Q: What does WC give for a (100)-oriented surface of ordered Ge0.5Si0.5O2 (Cmmm, #65) (9.2 Å thick layer) (remark: doubtful: it includes the strain energy of another functional's geometry)?
A: The surface energy is 1.55 J/m².

Q: What does SevenNet-l3i5 (machine-learned potential) give for a (010)-oriented surface of ordered PbZr0.5Ti0.5O3 (Amm2, #38) (4.0 Å thick layer)?
A: The surface energy is 0.86 J/m².

Task: estimate the PET-OMAD-S (machine-learned potential) result for the (110) surface of Si3Ge2C3 (Fmm2) (7.1 Å film).
Answer: surface energy 1.71 J/m²

Q: What does PBE give for a (11-20)-oriented surface of TaWMo (P3m1, #156) (9.1 Å thick layer)?
A: The surface energy is 2.89 J/m².

Q: What does BLYP give for a (010)-oriented surface of NaNO2 (Imm2, #44) (13.5 Å thick layer) (remark: doubtful: it includes the strain energy of another functional's geometry)?
A: The surface energy is 0.37 J/m².

Task: estimate the PBEsol result for a (11-20)-oriented surface of YTeCl (P6_3mc, #186) (4.2 Å thick layer).
Answer: surface energy 0.38 J/m²

Q: What does MACE-MPA-0 (machine-learned potential) give for a (010)-oriented surface of sinoite (Si2N2O) (8.3 Å thick layer)?
A: The surface energy is 1.96 J/m².

Task: estimate the r2SCAN result for a (001)-oriented surface of Hf2Au (I4/mmm, #139) (5.8 Å thick layer) (remark: doubtful: it includes the strain energy of another functional's geometry).
Answer: surface energy 2.98 J/m²

Q: What does PBEsol give for a (110)-oriented surface of CoTi (Pm-3m, #221) (8.3 Å thick layer) (remark: doubtful)?
A: The surface energy is 1.94 J/m².

Q: What does PW91 give for a (001)-oriented surface of rutile SnO2 (P4_2/mnm, #136) (4.8 Å thick layer) (remark: doubtful: it includes the strain energy of another functional's geometry)?
A: The surface energy is 1.95 J/m².

Q: What does PBEsol give for the (110) surface of VPtSi (F-43m) (10.2 Å film) (remark: doubtful)?
A: The surface energy is 1.92 J/m².

Task: estimate the PBEsol result for a (11-20)-oriented surface of GaBSb2 (R3m, #160) (8.0 Å thick layer).
Answer: surface energy 0.52 J/m²